Q: What does r2SCAN+rVV10 give for planar-constrained hexagonal h-GaN with 25% of the cations replaced by Zn and 25% by Sn (stress-free, Ga24Zn12Sn12N48 SQS supercell, one configuration)?
A: The volume per cation site is 24.20 Å³ and the lattice parameter ratio c/a is 1.407.

Task: estimate the r2SCAN+rVV10 result for wurtzite-structure GaN containing 8.33 at.% calcium and 8.33 at.% silicon relative to total cations (biaxially strained (+2%) (0001) film, single Ga40Ca4Si4N48 SQS, coherent polarization reversal through the layered hexagonal phase).
Answer: V_TS per cation 22.20 Å³, saddle-point c/a ratio 1.473 and theoretical band-gap energy (at the transition state) 1.91 eV

Task: estimate the r2SCAN+rVV10 result for polar orthorhombic (Pca21) Hf0.5Zr0.5O2 with Al on 6.25% of the cation sites and P on 6.25% of the cation sites (stress-free, one quasi-random Hf14Zr14Al2P2O64 cell).
Answer: volume per cation site 33.40 Å³ and average polar distortion amplitude per anion, measured from the fluorite positions 0.197 angstrom

Q: What does r2SCAN+rVV10 give for polar orthorhombic (Pca21) HfO2 with Ca on 6.25% of the cation sites and Nb on 12.5% of the cation sites (stress-free, one quasi-random Hf26Nb4Ca2O64 cell, uniform polarization reversal with the polar and spacer layers swapping roles) (remark: another path to the same state is lower)?
A: The V_TS per cation is 35.31 Å³ and the theoretical band-gap energy (at the transition state) is 3.70 eV.

Task: estimate the r2SCAN+rVV10 result for N-substituted t-phase Hf0.5Zr0.5O2 (space group P42/nmc), 3.12% of anion sites N, 1.56% of O sites vacant for charge compensation (epitaxially strained to the (111) plane of the polar phase at 0% biaxial strain, in its own lowest-energy orientation, single Hf16Zr16O61N2 SQS).
Answer: volume per cation site 33.32 Å³ and in-plane film stress, averaged over the two in-plane directions (tensile > 0) 0.7 GPa

Q: What does r2SCAN+rVV10 give for tetragonal (P42/nmc) HfO2 with Ho on 6.25% of the cation sites and compensating vacancies on 1.56% of the O sites (stress-free, one quasi-random Hf30Ho2O63 cell)?
A: The volume per cation site is 33.09 Å³.

Q: What does r2SCAN+rVV10 give for wurtzite-structure AlN containing 8.33 at.% strontium and 8.33 at.% zirconium relative to total cations (0 GPa, one Al40Sr4Zr4N48 quasirandom supercell, spatially uniform +P to −P switching through P6_3/mmc)?
A: The V_TS per cation is 21.88 Å³, the saddle-point c/a ratio is 1.278 and the theoretical band-gap energy (at the transition state) is 2.25 eV.

Task: estimate the r2SCAN+rVV10 result for sphalerite-type AlN with Li and Hf occupying 12.5% and 25% of the cation sublattice, respectively (stress-free, Al30Hf12Li6N48 SQS supercell, one configuration).
Answer: volume per cation site 23.32 Å³

Task: estimate the r2SCAN+rVV10 result for rocksalt AlN co-doped with 4.17% Si on the cation sublattice and 4.17% C on the anion sublattice (stress-free, Al46Si2C2N46 SQS supercell, one configuration).
Answer: volume per cation site 16.44 Å³

Q: What does r2SCAN+rVV10 give for wurtzite ZnO with Ca on 25% of the cation sites ((0001) film at +3% biaxial strain, one quasi-random Zn36Ca12O48 cell)?
A: The volume per cation site is 25.95 Å³, the lattice parameter ratio c/a is 1.432, the ⟨u⟩ is 0.4170 and the in-plane film stress, averaged over the two in-plane directions (tensile > 0) is 4.1 GPa.

Q: What does r2SCAN+rVV10 give for beryllium-doped ZnO, hexagonal BN-like polymorph with planarity enforced, 25% cation-site doping (Zn36Be12O48 SQS supercell, one configuration, coherent with wurtzite (0001) at -3% biaxial strain)?
A: The volume per cation site is 21.95 Å³, the lattice parameter ratio c/a is 1.885 and the in-plane film stress, averaged over the two in-plane directions (tensile > 0) is -6.8 GPa.

Task: estimate the r2SCAN+rVV10 result for cation-deficient wurtzite AlN with 2.08% of cation sites vacant to compensate Zr on 6.25% of cation sites ((0001) film, in-plane biaxial strain -3%, a single quasi-random Al44Zr3N48 configuration, best (lowest) unconstrained path found for reversing P in 48 f.u.).
Answer: V_TS per cation 20.97 Å³, saddle-point c/a ratio 1.699 and theoretical band-gap energy (at the transition state) 3.33 eV